a free-standing (101) film of 8 cation layers cut from polar orthorhombic (Pca21) HfO2, polar axis c, 1×2 cell, with 3 × (F⁻ added on the positive face and O replaced by F on the negative face) per 73 Å² cell; r²SCAN+rVV10 (remark: not checked against measurements); polar displacement in the film's middle as a share of the bulk's (along the bulk's direction) 134 %; polar displacement of the cations relative to the anions in the film's middle (in-plane magnitude) 0.237 Å; polar displacement of the cations relative to the anions in the film's middle (toward the positive face) 0.304 Å